Computed values

Y2Pt4NiGa3 intermetallic (No. 21) by r²SCAN+SOC → density of states within about 0.4 eV of the Fermi level 0.517 states/eV per atom
Y4RuIr2 intermetallic (No. 166), neutral yttrium-on-ruthenium antisite defect, periodic cell with 28 atoms by r²SCAN+SOC → density of states within about 0.4 eV of the Fermi level 0.552 states/eV per atom
Ca2Ga5Al3 intermetallic (No. 115), neutral calcium vacancy defect, periodic cell with 30 atoms by PBEsol → density of states within about 0.4 eV of the Fermi level 0.283 states/eV per atom
yttrium platinum gallium silicide Y2Pt4Ga3Si (No. 115), substitutional indium on the silicon site, 1/4 substitution by PBEsol → density of states within about 0.4 eV of the Fermi level 0.471 states/eV per atom